First-principles data

With DFT (PBEsol), we obtain for a Sn monomer on Hf(0001) a minimum adatom–Hf distance in the ground-state adsorption geometry of 2.93 angstrom, an adsorption height at the most stable site, measured from the clean surface's topmost atom of 2.30 angstrom, an abs(ms) of the adatom from Hirshfeld partitioning, lowest-energy adsorption site of 0.00 Bohr magnetons and a hcp−fcc hollow-site energy difference of -0.145 eV.